formula & symmetry & system & theory & remark & result \\
\hline
SnPtGe & F-43m & (110) surface, 6.6 Å film & HSE06 & doubtful & N(E) within ~0.2 eV of EF 0.367 states/eV per atom \\
VPd2NiGe2 & P21/m & (001) surface, 14.4 Å film & r²SCAN & - & work function Φ 4.47 eV \\
WGeSi & Fmm2 & - & LDA & - & N(E) within ~0.4 eV of EF 0.204 states/eV per atom \\
Sb3AsTe3 & C2/m & neutral Vac_Sb (site 1 of 3), 42-atom cell & rVV10 & - & N(E) within ~0.4 eV of EF 0.268 states/eV per atom \\
Cs2ZnF5 & P4/mmm & neutral F vacancy (6-fold site), 32-atom cell, from the pure elements & PBEsol & - & energy of formation 0.58 eV \\
Ga4PAs3 & P3m1 & neutral As vacancy (site 2 of 6), 48-atom cell, from the pure elements & PET-OMat-S (machine-learned potential) & - & energy of formation 2.85 eV \\
V4SbSe8 & F-43m & - & PBEsol & - & cell volume per atom 20.5 Å^3/atom \\
Mg5Pd4In4(1 0 1) slab & I4/m & 9.9 Å film & HISS & - & work function Φ 3.75 eV \\
Y2Sb & - & (001) slab, about 8 Å thick & r²SCAN & - & work function Φ 2.35 eV \\
ZrCd & P4/nmm & - & HISS & - & N(E) within ~0.2 eV of EF 0.584 states/eV per atom; mean magnitude of the group velocity on the Fermi surface 4.704 10⁵ m/s \\
SnO2(0 0 1) slab & Fd-3m & 11.2 Å film & LAK & doubtful: it includes the strain energy of another functional's geometry & surface energy 1.08 J/m² \\
SrMg2InGe & I4mm & neutral Mg_In, 25-atom cell, from the pure elements & WC & - & energy of formation 0.67 eV \\
post-perovskite MgGeO3 & - & Ir_Mg, 1 in 6 & r²SCAN & - & cell length a 2.811 Å; unit-cell parameter b 9.527 Å; lattice constant c 7.064 Å; average nearest-neighbor distance at the 8-coordinate dopant site 2.367 Å; relative variation of the volume per atom 3.964 % \\
Mg6AuGa & I4/mmm & - & PET-MAD-S 1.6 (machine-learned potential) & - & E_form -0.18 eV atom⁻¹ \\
AlB5N6 & P-62m & - & rVV10 & - & calculated Eg 3.75 eV \\
CdHg2Se2Te & Cmc21 & - & r²SCAN & - & cell length a 13.34 Å; unit-cell parameter b 7.710 Å; lattice constant c 7.302 Å; mass density 7.068 g/cm^3; mean nearest-neighbour distance 2.693 Å; minimum distance between any two atoms 2.653 Å \\
Ti2GeO6 & P42/mnm & - & rigid-ion Morse (force field) & - & Hill-averaged shear modulus GH 141.3 GPa; polycrystalline Young's modulus (Hill) 355.2 GPa; C11 375.7 GPa; C12 167.5 GPa; C13 156.7 GPa; C33 493.6 GPa \\
Ti2Nb2CN3(1 1 0) slab & P4/mmm & 10.8 Å film & SOGGA & - & calculated Eg 0.00 eV \\
KICl2 & C2/c & neutral K_i, 32-atom cell, from the pure elements & r²SCAN & doubtful: it includes the strain energy of another functional's geometry & energy of formation -1.99 eV \\
Zr2Pd2AlSb(1 1 0) slab & I-42d & 6.6 Å film & HISS+SOC & - & calculated Eg 0.00 eV \\
HfFe4Ge6(0 0 1) slab & I-42m & 13.0 Å film & PET-OMat-S (machine-learned potential) & - & surface energy 1.58 J/m² \\
Pd3Ni3Ag2Sn4 & P2/m & neutral Vac_Pd (14-fold site), 24-atom cell & r²SCAN & - & N(E) within ~0.4 eV of EF 0.382 states/eV per atom \\
NbCo4Ag & F-43m & neutral Nb_Co, 24-atom cell & HSE06 & doubtful: the cells may be in different spin or electronic states, so their differences needn't come from the stated change & N(E) within ~0.4 eV of EF 0.376 states/eV per atom; spin polarization ratio near the Fermi energy -15.21 % \\
CsVO3(0 1 0) slab & Pbcm & 18.2 Å film & LDA & - & surface energy 0.35 J/m² \\